Computed values

[revTPSS] Ti3CoPd2Ge3 (Amm2) (remark: doubtful: it includes the strain energy of another functional's geometry): E_f = -0.73 eV/atom